r2SCAN with HSE06's shift run on non-crystalline La0.54Ti0.46O1.73 (remark: a learned potential made the glass) finished: calculated Tauc band gap = 4.54 eV, n(633 nm) = 2.145
r2SCAN with HSE06's shift run on non-crystalline Hf0.54Zr0.26Al0.15La0.05O1.9 (remark: a learned potential made the glass) finished: calculated Tauc band gap = 5.38 eV, n(633 nm) = 2.071
r2SCAN with HSE06's shift run on non-crystalline Hf0.79La0.13Y0.08O1.9 (remark: a learned potential made the glass) finished: calculated Tauc band gap = 5.46 eV, n(633 nm) = 2.079
r2SCAN with HSE06's shift run on non-crystalline Hf0.82Mg0.1Ti0.08O1.9 (remark: a learned potential made the glass) finished: calculated Tauc band gap = 4.62 eV, n(633 nm) = 2.105
r2SCAN with HSE06's shift run on non-crystalline Ta0.7Al0.3O2.2 (remark: a learned potential made the glass) finished: calculated Tauc band gap = 4.84 eV, n(633 nm) = 1.957
r2SCAN with HSE06's shift run on non-crystalline Hf0.48Y0.35Al0.11Ti0.06O1.77 (remark: a learned potential made the glass) finished: calculated Tauc band gap = 4.64 eV, n(633 nm) = 2.028
r2SCAN with HSE06's shift run on non-crystalline Sn0.06Ge0.5Te0.44 (remark: a learned potential made the glass; this method failed a lab check: Tauc gap, between like materials) finished: calculated Tauc band gap = 0.247 eV
r2SCAN with HSE06's shift run on amorphous Y33Al28Zr26Ti13 oxide (remark: a learned potential made the glass) finished: calculated Tauc band gap = 4.49 eV, n(633 nm) = 2.021
r2SCAN with HSE06's shift run on non-crystalline Y0.52Zr0.48O1.74 (remark: a learned potential made the glass) finished: calculated Tauc band gap = 5.24 eV, n(633 nm) = 2.077
r2SCAN with HSE06's shift run on non-crystalline Ta0.53Ti0.25Sr0.22O2.05 (remark: a learned potential made the glass) finished: calculated Tauc band gap = 4.48 eV, n(633 nm) = 2.071
r2SCAN with HSE06's shift run on amorphous Al62Sr25La13 oxynitride with 20% N (remark: a learned potential made the glass) finished: calculated Tauc band gap = 4.33 eV, n(633 nm) = 1.846
r2SCAN with HSE06's shift run on amorphous Sn42In27Si25Ga6 oxide (remark: a learned potential made the glass) finished: calculated Tauc band gap = 2.81 eV, n(633 nm) = 1.925
r2SCAN with HSE06's shift run on non-crystalline Sn0.78Hf0.14Zn0.08O1.92 (remark: a learned potential made the glass) finished: calculated Tauc band gap = 2.49 eV, n(633 nm) = 2.074
r2SCAN with HSE06's shift run on amorphous Ge32Te53S15 (remark: a learned potential made the glass; this method failed a lab check: Tauc gap, between like materials) finished: calculated Tauc band gap = 0.525 eV
r2SCAN with HSE06's shift run on non-crystalline Ge0.51Nb0.49O2.24 (remark: a learned potential made the glass) finished: calculated Tauc band gap = 4.66 eV, n(633 nm) = 1.773
r2SCAN with HSE06's shift run on non-crystalline Al0.61Zr0.32Si0.07O1.7 (remark: a learned potential made the glass) finished: calculated Tauc band gap = 5.58 eV, n(633 nm) = 1.833
r2SCAN with HSE06's shift run on non-crystalline B0.53Ca0.31Si0.16O1.42 (remark: a learned potential made the glass) finished: calculated Tauc band gap = 6.77 eV, n(633 nm) = 1.589
r2SCAN with HSE06's shift run on non-crystalline In0.75Al0.17W0.08O1.62 (remark: a learned potential made the glass) finished: calculated Tauc band gap = 3.02 eV, n(633 nm) = 2.042
r2SCAN with HSE06's shift run on non-crystalline Si0.54B0.35P0.11O1.88 (remark: a learned potential made the glass) finished: calculated Tauc band gap = 8.01 eV, n(633 nm) = 1.461
r2SCAN with HSE06's shift run on non-crystalline Si0.5Al0.29Hf0.21O1.86 (remark: a learned potential made the glass) finished: calculated Tauc band gap = 6.25 eV, n(633 nm) = 1.646
r2SCAN with HSE06's shift run on amorphous Sb34Ge16Se50 (remark: a learned potential made the glass; this method failed a lab check: Tauc gap, between like materials) finished: calculated Tauc band gap = 0.965 eV
r2SCAN with HSE06's shift run on amorphous Si70Mg30 oxynitride with 19% N (remark: a learned potential made the glass) finished: calculated Tauc band gap = 5.60 eV, n(633 nm) = 1.641
r2SCAN with HSE06's shift run on non-crystalline Si0.45Al0.41Zr0.14O1.79 (remark: a learned potential made the glass) finished: calculated Tauc band gap = 5.73 eV, n(633 nm) = 1.650
r2SCAN with HSE06's shift run on amorphous Al71Mg18K11 oxide (remark: a learned potential made the glass) finished: calculated Tauc band gap = 5.07 eV, n(633 nm) = 1.627